We ran MEAM (force field) on rock-salt aluminium nitride (-3% biaxial strain in (110), no Poisson relaxation) and found that its energy relative to the unstrained cell is 38.61 meV/atom and its mean in-plane stress, positive in tension is -26.29 GPa.
We ran r²SCAN+SOC on monoclinic BiF8HgSb (No. 8) and found that its hole mass (harmonic mean over directions) is 2.214 m_e.
When LiRhSe2 (P-3m1) is calculated with DFT-PBEsol, the elastic constant C13 is 38.54 GPa, the elastic constant C33 is 64.78 GPa, the elastic constant C44 is 32.85 GPa, the Poisson's ratio (Hill average) is 0.261, the longitudinal speed of sound in a polycrystal is 4.183 km/s and the transverse speed of sound in a polycrystal is 2.379 km/s.
When trigonal NiZn2 (No. 164) is calculated with PBEsol+DMFT, the largest lasting moment of a d shell in the paramagnet is 0.119 μB, the largest instantaneous moment of a d shell is 0.926 μB and the mass enhancement of the quasiparticles is 1.403.
We ran PET-OMAD-S (machine-learned potential) on tetragonal CaIr2Zr2 (No. 139) and found that its lowest optical phonon at the zone centre (negative if imaginary) is 101.6 cm⁻¹.
When cubic Pt3V (No. 221) (-1% strain applied along the [111] axis) is calculated with LAK, the computed band gap is 0.00 eV.
When tetragonal FeGa5Hf (No. 123) (-1.2% strain applied along the [100] axis) is calculated with MS-B86bl, the density of states within about 0.2 eV of the Fermi level is 0.365 states/eV per atom, the energy relative to the unstrained cell is 1.164 meV/atom and the uniaxial stress, positive in tension is -2.162 GPa.
We ran DFT-PBEsol on trigonal KSTl (No. 156) and found that its lowest optical phonon at the zone centre (negative if imaginary) is 87.30 cm⁻¹, its mean electronic relative permittivity is 5.750, its mean lattice thermal conductivity at 300 K is 1.357 W/(m K), its lattice thermal conductivity across the c axis at 300 K is 1.537 W/(m K), its lattice thermal conductivity along the c axis at 300 K is 0.997 W/(m K) and its mean lattice thermal conductivity at 300 K with a single isotope of each element is 1.359 W/(m K).